{"compound": "ZrSeTe", "space_group": "I2_12_12_1", "system": "+1% uniaxial strain along [010], other dimensions held", "method": "GGA-PBEsol", "median optical excitation energy [eV]": 3.223, "E(ε) − E(0) [meV/atom]": 0.239, "uniaxial stress (tension positive) [GPa]": 0.255}
{"compound": "α-carbon monoxide", "space_group": "P2_13", "system": "-3.6% uniaxial strain along [001]", "method": "DD-RSH-CAM", "median optical excitation energy [eV]": 18.73}
{"compound": "Ca2AuO2I", "space_group": "R-3m", "system": "-0.75% biaxial strain in the (10-10) plane", "method": "r²SCAN", "median optical excitation energy [eV]": 7.049, "E(ε) − E(0) [meV/atom]": 0.940, "half-trace of the in-plane stress tensor (compression negative) [GPa]": -0.810}
{"compound": "BaAl2HfO6", "space_group": "R-3", "method": "r²SCAN", "median optical excitation energy [eV]": 11.23}